First-principles data

With DFT-PBEsol, we obtain for AgFeO₂ (silver iron oxide) (R3̄m, #166) a unit cell dimension a of 2.812 angstrom and a cell length c of 18.94 angstrom. In the lab, AgFeO2 (R-3m) shows a = 3.018, c = 18.6 Å (CsCl2I type).
With LAK, we obtain for vanadium incorporated on the W sublattice in ordered W₀.₅Mo₀.₅O₃ (P4cc, #103) (1 in 4) a largest on-site spin moment of 0.174 Bohr magnetons.
Calculations on Zn₄Cd₄S₄Se₃Te (Pm, #6) with DFT-PBE yield a volume of 25 Å³ per atom.
Calculations on the wurtzite Si₀.₅Ge₀.₅(101̄0) surface (P6₃mc, #186) (16.9 Å film, hydrogen-capped) with DFT-PBEsol yield a computed VBM–CBM gap of 0.5 eV. Experimentally, Si0.5Ge0.5 (alloy, amorphous) has an optical gap of 1.43 eV (film, hydrogenated a-Si,Ge:H, about 50 at.% Ge, magnetron sputtered, Tauc plot).
Calculations on NaLiTaNbO₆ (R3, #146) with DFT-PBEsol yield an elastic stiffness coefficient c44 of 58.68 GPa, a maximum phonon frequency at Γ (simulation cell) of 911.9 cm⁻¹, a ΔE_mix vs. R3 NaLiTa₂O₆ and R3 NaLiNb₂O₆ of 2.106 meV atom⁻¹, a Poisson's ratio νH in the Hill approximation of 0.242, a vL (polycrystal) of 5.844 km/s and a polycrystalline shear wave velocity of 3.409 km/s.
With DFT-PBEsol, we obtain for the MnP-type nickel monosilicide(001) surface (14.0 Å film) (remark: doubtful: it includes the strain energy of another functional's geometry) a surface energy per unit area of 2.1 J m⁻².
Calculations on Li₈SeS₃O₁₆ (P1, #1) with r²SCAN+rVV10 (remark: doubtful: it includes the strain energy of another functional's geometry) yield a ΔE_mix vs. P21/c Li₂SO₄ and P21/c Li₂SeO₄ of 1.883 meV atom⁻¹.
Calculations on the (110) surface of BPC2 (P2221) (14.3 Å film) with vdW-DF-cx yield an ionization potential (IP) of 5.1 eV.
Calculations on the MgScGaO₄(112̄0) surface (R3m, #160) (8.2 Å film) with DFT-PBEsol yield an average distance from each atom to its closest neighbor of 1.934 angstrom, a distance between the top and bottom atomic planes of the slab of 6.942 angstrom and a shortest interatomic contact of 1.833 angstrom.
Calculations on S_{N} (next to 3 Ge) in Hf₃Ge₃N₈ (R3, #146) (1 in 16) with PET-OMat-S (machine-learned potential) yield a substitutional energy of -0.4 eV.
Calculations on Mg8SiGe3 (Pm-3m) with PET-OMat-S (machine-learned potential) yield a volume of 22 Å³ per atom.
With Stillinger-Weber (force field), we obtain for Zn₂Cd₂S₃Se (Amm2, #38) a volume of 23 Å³ per atom.
Calculations on ordered GeSe₀.₅Te₀.₅ (P2₁/m, #11) with rev-vdW-DF2 yield an E_f of -0.2 eV per atom.
Calculations on the NiAs-type nickel monotelluride(101̄0) surface (P6₃/mmc, #194) (3.4 Å film) with DFT-PBEsol yield a D(E) averaged from about 0.2 eV below to about 0.2 eV above EF of 0.688 states/eV per atom.
Calculations on WZrSi₂ (Pmc2₁, #26) with DFT-PBEsol (remark: doubtful: it relaxed to a cell whose proportions differ from the given one's by over 8%) yield a D(E) averaged from about 0.2 eV below to about 0.2 eV above EF of 0.664 states/eV per atom.
With DFT-PBE, we obtain for the V₂HfSi(110) surface (Fm3̄m, #225) (8.6 Å film) (remark: doubtful) a computed VBM–CBM gap of 0.0 eV.